Calculated properties

| Formula | Symmetry | Case | Theory | Remark | Ionization potential [eV] |
|---|---|---|---|---|---|
| CuLaBaO3(010) | Cmcm | Ba-terminated, with CuO2 beneath, from the bulk band edges | DFT-r2SCAN | - | 2.59 |
| K3O3N(110) | I4cm | K-terminated, with K2O2 beneath, from the bulk band edges | DFT-HSE06 | - | 3.04 |
| Ag2SrBaP2(0001) | P-3m1 | terminated by a half layer of Sr, with AgP beneath, from the bulk band edges | DFT-HSE06 | The ionisation energy lies outside the usual range, so it may be wrong | 1.21 |
| SrAg2NiF6 | P21/c | (001) surface, ending in 2 F over SrNi, from the bulk band edges | DFT-HSE06 | - | 6.85 |